Simulation summary

formula & case & method & remark & width of the domain wall from the steepest gradient between rows [Å] & max. polar off-centering between DWs divided by the monodomain value \\
\hline
uncharged 180° domain wall in an SnS-type monolayer of SiTe & starting from a between-rows wall, a two-wall supercell 10 cells long & r²SCAN+rVV10 & not checked against measurements; the wall may be at a saddle, and functionals differ widely & 7.6 & 0.90 \\